Simulation summary

We ran optB86b-vdW on Ga3PAs2 (P3m1) (-0.75% biaxial strain in the (0001) plane) and found that its calculated energy gap is 0.5 eV. We ran GGA-PBEsol on tetragonal NbCo₂Pt (#123) (-1% axial strain in the [110] direction) and found that its atomic volume is 13 Å3/atom.